Compound; Symmetry; Case; Method; Remark; Result
TiAl; P4/mmm, no. 123; freestanding [001]-oriented nanowire, 0.95 nm in diameter,, indices of the four-atom cell, 18 atoms per repeat, as Al9Ti9; r²SCAN; "not checked against measurements; magnetic here, unlike the bulk, perhaps spuriously"; "energy ΔE above the bulk crystalline phase (T = 0 K) 0.865 eV atom⁻¹; (E − E_bulk)/A at 0 K (A the nominal surface area) 2.05 J m-2"
CO2 adsorbed on the (110) facet of Al3Ta with Al as the terminating layer; -; -; detailed balance with unit sticking on rev-vdW-DF2; this method missed its lab check on binding energies; "log10 k_des (s⁻¹) at 200 °C 6.2; log10 k_des (s⁻¹) at 300 °C 8.0; log10 k_des (s⁻¹) at 400 °C 9.2"
OSG network (SiCOH) of composition Si32C16O48H32 whose bridging units are 25% CH2; -; reaction Si-O + H2 → Si-H + H-O of one molecule with one Si-O bond, at one 1.62 Å bond picked as typical, with the attacked Si bonded to 3 O and 1 C, and the leaving O to 2 Si at an angle of 138° to the bond; r²SCAN+rVV10; "this method missed its lab check on reaction energies; the glass is a bond-switching model"; "reaction free energy (25 °C, 1 bar of each gas) 2.54 eV; reaction free energy (400 °C, 1 bar of each gas) 3.03 eV; reaction free energy (900 °C, 1 bar of each gas) 3.69 eV"
α-cristobalite SiO2(101) with 2.4 OSiMe3 and 2.4 OH per nm²; -; "surface Si atom (bonded to O and 2 C, and to C of the adsorbate; 1.4 Å below the adsorbate-free surface's top heavy atom) beside reacted 3-hexyne (turned into C7H13 (with CH3 from the slab, on Si)), coverage 0.61 per nm²"; r²SCAN ΔSCF on r²SCAN+rVV10 geometries; "its lab check passed, but had no case like this; one of several forms of this termination; other products may be lower"; "Si 2p3/2 binding energy (referenced to the vacuum level of the adsorbate-free surface, calibrated to one measured line) 105.41 eV; Si 2p3/2 relative binding energy (substrate line set to zero) -2.43 eV; initial-state contribution to the Si 2p3/2 core-level shift relative to the substrate peak -1.87 eV; final-state contribution to the Si 2p3/2 core-level shift relative to the substrate peak -0.56 eV"
amorphous Si46N32C26H28 (SiCN:H, [H] = 21 at.%); -; one He atom, at one cell's bottleneck, in a ring of 8 Si, 4 C and 4 N atoms, centred 1.65 Å from the nearest atom of the undisturbed glass, closest contact He to H 1.86 Å; rev-vdW-DF2 on r²SCAN+rVV10 geometries; "not checked against measurements; the glass is a bond-switching model"; "gas permeation barrier, taken as the maximum insertion energy along the easiest path through the glass with respect to the free gas 0.54 eV; activation energy for diffusion, from the most stable site to the top of the easiest path through the glass 0.60 eV"
O-covered Mo(110) (0.50 ML, threefold sites, 2×1); -; "Cl atom (in CH3AlCl; bonded to Al, and to Mo of the surface) of reacted AlMe2Cl (split into CH3AlCl (on Mo and O) and CH3 (on Mo)), coverage 0.89 per nm²"; r²SCAN ΔSCF on r²SCAN+rVV10 geometries; "not checked against measurements; other products may be lower"; "core-level Cl 2p3/2 binding-energy shift (relative to Cl bonded to Al in gaseous AlMe2Cl, after adding the adsorbate-free surface's work function) -0.93 eV; initial-state part of the Cl 2p3/2 shift (relative to Cl bonded to Al in gaseous AlMe2Cl, after adding the adsorbate-free surface's work function) 1.68 eV; final-state (screening) part of the Cl 2p3/2 shift (relative to Cl bonded to Al in gaseous AlMe2Cl, after adding the adsorbate-free surface's work function) -2.61 eV"
short-circuited Ta/o-Hf0.5Zr0.5O2/Ta heterostructure (polar Pca2_1 phase, all layers (001)-oriented); -; 8 cation planes thick, ordered alloy, bcc Ta strained to fit the film, abrupt single-domain model, polarization counted from cubic fluorite, planes counted from the interface that the polarization points away from; r²SCAN+rVV10; not checked against measurements; "average cation Bader charge in cation layer 1 2.41 e; average cation Bader charge in cation layer 2 2.67 e; average cation Bader charge in cation layer 3 2.67 e; average cation Bader charge in cation layer 4 2.67 e; average cation Bader charge in cation layer 5 2.67 e; average cation Bader charge in cation layer 6 2.67 e"
Mo vacancy near the interface of h-BN on monolayer MoS2; -; 3.1 Å into the monolayer MoS2 from interface 2, at a site bonded to 6 S; r²SCAN+rVV10; "one site in one model; the carrier is trapped on other atoms nearby; not converged with the cell's size; a broken-symmetry spin state; the same calculation in HSE06 missed its lab check"; "effective U for charge state +1 0.26 eV; effective U for charge state 0 0.74 eV; effective U for charge state -1 0.62 eV; effective U for charge state -2 0.69 eV"
bare copper(111); -; "reaction RuO4 → RuO3* + O* at a full inhibitor layer of hexafluoroacetylacetone (enol) (bound by Hhfac → C5HO2F6* + ½ H2; 2.7 per nm²), 1.48 nm² cell"; r²SCAN+rVV10; "an unconfirmed saddle; the inhibitors move aside, over an unknown barrier"; "partial charge of the reacting Ru atom at the transition state from Bader analysis 1.54 e; partial charge of the reacting O atom at the transition state from Bader analysis -1.03 e"
amorphous indium gallium zinc oxide with an atomic ratio of In:Ga:Zn = 1:4:1; -; "O atom (bonded to 2 In and 1 Ga; 3.32 Å from the defect) at interstitial H (charge -1; as a hydroxyl; nearest metals Ga at 2.4 Å, In at 2.4 Å, Ga at 2.6 Å, Ga at 2.7 Å and Ga at 3.3 Å)"; LAK on r²SCAN geometries; "such values missed their lab check; a learned potential made the glass; metals trap two of the electrons, and in HSE06 such forms are almost never as stable as charge +1; includes a lasting rearrangement of the glass"; ¹⁷O quadrupole coupling constant (C_Q) 4.82 MHz
process e⁻ + PtCl2(CO)2 → PtCl2(CO)⁻ + CO (DEA, gas phase); -; -; B2GP-PLYP-D3(BJ)//ωB97X-D3(BJ); not checked against measurements; 0 K thermochemical limit for the reaction -1.30 eV
a-Al2O3/a-InGaZn4O7 stack; -; "O atom (bonded to 2 Al at 1.73 to 1.78 Å and 1 Zn at 1.91 Å; 2.9 Å from the defect's centre; 0.8 Å into the amorphous Al2O3 from the interface) at an O vacancy with added 2 H (charge +2; 0.1 Å into the amorphous Al2O3 from the interface) in a stack"; r²SCAN ΔSCF on HSE06 geometries; "atoms' shifts narrowly missed their lab check; one small model of the interface; includes a wider rearrangement of the stack; atoms move off their sites"; O 1s BE shift vs. the same atom without the defect 0.75 eV
gaseous SnH3(SH)⁻; -; doublet, anion of: trihydrido(sulfanyl)tin; ωB97X-D3(BJ); -; "Hirshfeld charge of the tin atom -0.05 e; lowest Hirshfeld charge q(H) of any H atom bonded only to the central Sn -0.18 e; max q_Hirshfeld(terminal H on central Sn) -0.15 e; Hirshfeld charge on the SH ligand -0.46 e; Sn Hirshfeld spin population 0.53; minimum spin population (Hirshfeld) of a terminal hydrogen atom bound to the central tin 0.02"
transition state of the gas-phase ligand exchange Cu(iPr-amd) + SiH2Cl2 → CuCl + SiH2ClN(C(CH3)(NCH(CH3)2))(CH(CH3)2); -; "singlet path; iPr-amd: N,N'-diisopropylacetamidinate"; ωB97X-D3(BJ); -; "length of the breaking Cu–N bond 1.89 angstrom; Mayer bond order of the breaking Cu–N bond 0.72; length of the breaking Si–Cl bond 2.04 angstrom; Mayer bond order of the breaking Si–Cl bond 1.18; Cu-Cl distance (forming bond) 3.13 angstrom; Cu–Cl Mayer bond order (forming bond) 0.03"
wurtzite-phase Al0.67Sc0.33N (0001) layer between two grounded Zr (0001) contacts; -; 8 cation planes thick, ordered alloy with zigzag chains of the rarer cation, hcp Zr strained to fit the film, single domain, at the interface that the polarization points toward; r²SCAN+rVV10; "not checked against measurements; an interface reacted"; "number of contacts per unit area between film N and electrode Zr atoms 28.9 per nm²; d_min(N_film–Zr_electrode) 2.21 angstrom; avg. contact length, film N to electrode Zr 2.39 angstrom; number of contacts per unit area between film Al and electrode Zr atoms 21.7 per nm²; d_min(Al_film–Zr_electrode) 2.89 angstrom; avg. contact length, film Al to electrode Zr 2.95 angstrom"
bare, unpassivated (100) TiN; -; "C atom (in C3H9Si; bonded to 3 H and Si; one of 3 alike) of the adsorbed product of the step SiMe3Cl → SiMe3* + Cl*, coverage 0.86 per nm²"; r²SCAN+rVV10; the product may have lower forms; "shortest C–H bond 1.09 angstrom; longest C–H bond length 1.10 angstrom; bond length d(C-Si) 1.87 angstrom; vertical distance above the highest heavy atom of the adsorbate-free surface 2.9 angstrom"
bromine–thallium neutral-atom pair in isolation; -; lowest electronic state found, relative to the separate atoms; scalar-relativistic r²SCAN; "not checked against measurements; lacks spin-orbit coupling, which matters here"; "interatomic potential at 1.8 Å 5.344 eV; interatomic potential at 2 Å -0.226 eV; interatomic potential at 2.2 Å -2.770 eV"
porous organosilica glass (SiCOH) with Me/Si = 2/3 (simulation cell: Si27C18O45H54); -; one Xe atom, at one cell's lowest site, centred 3.01 Å from the nearest atom of the undisturbed glass, closest contact Xe to H 3.25 Å, at rest; r²SCAN+rVV10; the glass is a bond-switching model; "Bader effective charge of xenon 0.02 e; largest atomic displacement u_max (glass atoms only) 0.32 angstrom; distortion energy of the glass matrix 0.01 eV"
gaseous OsOCl4; -; name: tetrachlorooxoosmium; ωB97X-D3(BJ); -; "d(Os–O) 1.627 angstrom; r(Os-Cl) (center to ligand) 2.251 angstrom; min ∠Cl-Os-Cl 84 °; widest angle at osmium between two Os–Cl bonds 143 °; smallest Cl–Os–O bond angle 108 °; maximum bond angle θ(Cl-Os-O) 109 °"
reaction Ni(CH2CHCH2)(Cp)* → Ni(Cp)* + CH2CHCH2* on Ni(111); -; -; optB88-vdW//rev-vdW-DF2; this method puts whole depositions too far uphill; Δ_rE for separately adsorbed species -1.51 eV
gaseous Ru(SiH3)Cp; -; -; ωB97M-V//ωB97X-D3(BJ); -; ground-state spin degeneracy 2S+1 1
the aqueous cleavage of the Si-H bond of Si(SiH3)(OH)2-H (a cluster model of silicon) by F⁻; -; 3 further explicit waters, etchant at 1 mol/L, associative path; r²SCAN-D4/SMD//B3LYP-D4; this method missed its lab check; "free energy of the pre-reaction complex with respect to the isolated reactants at 25 °C 3.3 kJ mol⁻¹; ΔG‡(TS1) vs. separated reactants (Si–F formation, 25 °C) 30.8 kJ mol⁻¹; Gibbs energy change from the separated reactants to the first intermediate (adduct) at 25 °C 24.6 kJ mol⁻¹; ΔG of TS2 vs. separated reactants (Si–H cleavage, 25 °C) 47.3 kJ mol⁻¹; Gibbs free energy of the second intermediate (bond cleaved, new group on the central atom) relative to the separated reactants at 25 °C 41.7 kJ mol⁻¹; G(TS3, H transfer) − G(isolated reactants) at 25 °C 52.5 kJ mol⁻¹"
polar Pca2₁ phase of ZrO2 with 12.5 cat.% Fe and compensating vacancies on 3.12% of O sites; -; stress-free, one quasi-random Zr28Fe4O62 cell, single domain, axis 1 the long one and 3 along the polarization as counted from fluorite; LDA; "not checked against measurements; the gap is narrow, which makes responses unsure"; "elastic modulus C11 313 GPa; elastic modulus C22 344 GPa; elastic modulus C33 346 GPa; elastic modulus C23 118 GPa; elastic modulus C13 99 GPa; elastic modulus C12 128 GPa"
a-In-Ga-O (cation ratio In:Ga = 2:1); -; "In atom (bonded to 6 O; to 5 O without the defect; 2.70 Å from the defect) at interstitial H (charge -1; as a hydroxyl; nearest metals Ga at 2.4 Å, In at 2.5 Å, Ga at 2.6 Å, In at 2.6 Å and In at 2.7 Å)"; r²SCAN; "such values missed their lab check, which had only other elements; a learned potential made the glass; metals trap two of the electrons, and in HSE06 such forms are almost never as stable as charge +1"; "¹¹⁵In nuclear quadrupole coupling constant (C_Q) 204 MHz; EFG asymmetry parameter η 0.69"
amorphous In-Ga-Zn oxide (In:Ga:Zn = 2:2:1); -; "In atom (with a share of the trapped electrons; neighbours O at 2.15, 2.19, 2.20 and 2.20 Å; nearest metal Ga at 2.57 Å; 2.91 Å from the defect) at interstitial H (charge -1; as a hydroxyl; nearest metals Ga at 2.3 Å, In at 2.7 Å, Ga at 2.9 Å, In at 2.9 Å and Ga at 2.9 Å)"; LAK on r²SCAN geometries; "such values missed their lab check, which had only other elements; a learned potential made the glass; metals trap two of the electrons, and in HSE06 such forms are almost never as stable as charge +1"; "¹¹⁵In nuclear quadrupole coupling constant (C_Q) 243 MHz; EFG asymmetry parameter η 0.84"
Al6Re; Cmcm, no. 63; vacant Al site (Va_Al); RPBE; the same calculation in r2SCAN missed its lab check on diffusion in compounds; "a-axis diffusion barrier 0.75 eV; E_a for diffusion ∥ a, including the formation energy, stoichiometric material at 300 °C 1.83 eV; b-axis migration barrier 0.54 eV; E_f + E_m for diffusion along [010], stoichiometric crystal at 300 °C 1.63 eV; activation energy for migration along [001] 0.42 eV; E_a of diffusion along [001], formation energy included, stoichiometric material at 300 °C 1.50 eV"
amorphous In-Ga-Zn oxide (In:Ga:Zn = 1:3:2); -; O atom (bonded to 1 In and 2 Ga at 1.85 to 2.22 Å), defect-free, quenched sample 2; r²SCAN with semicore states; "such values missed their lab check; a learned potential made the glass"; ¹⁷O quadrupole coupling constant (C_Q) 4.95 MHz
cobalt–tantalum neutral-atom pair in isolation; -; lowest electronic state found, spin-unrestricted; scalar-relativistic ωB97M-V; unlike r2SCAN's; "difference between the numbers of majority- and minority-spin electrons at 0.7 Å 2; difference between the numbers of majority- and minority-spin electrons at 1.2 Å 2"
Si; -; Ge–N complex (Ge_Si–N_i), charge 0, spin 1/2, about Cs symmetry, nucleus: Si with 1 N at 1.73 Å and 3 Si at 2.29 to 2.66 Å, with the most spin; DD-PBE0 on HSE06 geometries; the isotropic part lacks core polarization; "isotropic hyperfine interaction with the ²⁹Si nucleus -139 MHz; anisotropic ²⁹Si hyperfine constant b (A∥ = a + 2b) -44.6 MHz"
S phase (Al2CuMg); -; r2SCAN structure, axes a < c < b; PBEsol; -; "areal ballistic conductance for transport normal to the (001) plane 0.674 ×10¹⁵ S/m²; areal ballistic conductance for transport normal to the (100) plane 0.627 ×10¹⁵ S/m²; areal ballistic conductance for transport normal to the (010) plane 0.497 ×10¹⁵ S/m²; areal ballistic conductance for transport normal to the (110) plane 0.625 ×10¹⁵ S/m²; areal ballistic conductance for transport normal to the (101) plane 0.676 ×10¹⁵ S/m²; areal ballistic conductance for transport normal to the (011) plane 0.647 ×10¹⁵ S/m²"
Si0.5Ge0.5(100), with OH on each dimer's Si and H on its Ge, on alternate sides of the row; -; reaction OH* + BuSH → SBu* + H2O (BuSH = butanethiol), 1.22 nm² cell; ωB97M-V//r²SCAN+rVV10; "not checked against measurements; one random arrangement of the alloy"; "ΔE_rxn (separated reactants → adsorbed products) -0.58 eV; reaction energy from the separated reactants to the separated products -0.06 eV; reaction energy between isolated reactants and isolated products, surface annealed -0.18 eV; energy required to desorb the gaseous product 0.52 eV"
an isolated pair of neutral Cr and Ir atoms; -; lowest electronic state found, head-on collision, by centre-of-mass energy; scalar-relativistic Hartree-Fock; not checked against measurements; "minimum internuclear distance at a collision energy of 300 eV 0.853 angstrom; minimum internuclear distance at a collision energy of 1000 eV 0.641 angstrom; minimum internuclear distance at a collision energy of 3000 eV 0.4612 angstrom"